[r²SCAN+rVV10] ordered Rb0.25K0.75ZnBr3 in R32, no. 155: volume = 40.5 Å³/atom
[DFT-r2SCAN] Ag3Bi3ZrS8 in R-3m, no. 166: volume = 23.2 Å³/atom
[r²SCAN+U] Sr2CoMoO6 in P21/c: volume = 12.4 Å³/atom
[r²SCAN+rVV10] Rb2Pb2S3 in C2/c, no. 15: volume = 31.9 Å³/atom
[DFT-r2SCAN] L10-ordered FeAu: volume = 15.1 Å³/atom
[r²SCAN+rVV10] Cs2NpSe3 in C2/m, no. 12: volume = 36.0 Å³/atom
[DFT-r2SCAN] Nb3CTe3 in P2_1/m, no. 11: volume = 21.2 Å³/atom
[DFT-r2SCAN] Zr2GeAs3 in P-4m2, no. 115: volume = 19.1 Å³/atom